HSE06 run on LiYI₄ [C2/m] finished: theoretical direct band gap = 3.08 eV, theoretical electronic band gap E_g with SOC included = 2.73 eV, theoretical direct band gap with SOC = 2.76 eV
r2SCAN run on WNiSi [Pnma] finished: maximum ρλ over the transport axes = 53.8 ×10⁻¹⁶ Ω m²
r2SCAN run on Sc₂AuSi₂ [P4/mbm] finished: average interband ε₂ between 800 and 2500 nm = 23
r2SCAN run on Y₆AsS₅ [C2/m] finished: λ at the reflectance dip = 450 nm, reflectivity at the dip = 5 %